Compound  Symmetry  Case  Method  Remark  Result
B2 RuTa  Pm-3m  -  LDA  without LO-TO splitting  top optical phonon 142 cm-1
ZrNbF6  No. 225  -1.5% (001) biaxial strain  PBEsol  -  density of states within about 0.2 eV of the Fermi level 0.920 states/eV per atom; energy relative to the unstrained cell 8.100 meV/atom; mean in-plane stress, positive in tension -4.660 GPa
Ga2AlPAs2  No. 156  -0.75% (11-20) biaxial strain  PBEsol  without LO-TO splitting  top optical phonon 418 cm-1
CdCuCl4  No. 82  -  PBE  -  volume 29 Å³/atom